Compound; Functional; Remark; Electron barrier [eV]; Hole barrier [eV]
P-6m2 TaN(10-10) on a R-3m NaHF2(01-12) substrate; r2SCAN+rVV10 with HSE06 band edges; this method failed a lab check: a barrier's change between two metals on one substrate; 3.85; 5.57
film of SnP3 on 4H-SiC(000-1); r2SCAN with HSE06 band edges; this method failed its lab check; 0.82; 2.31
Pnma Ni2Si(001) on a P2/c ScTaO4(110) substrate; r2SCAN+rVV10 with HSE06 band edges; this method failed a lab check: a barrier's change between two metals on one substrate; 1.75; 4.04
Cmcm YSi(010) on a P21/m Bi2In4S9(101) substrate; r2SCAN+rVV10 with HSE06 band edges; this method failed a lab check: a barrier's change between two metals on one substrate; -0.11; 2.41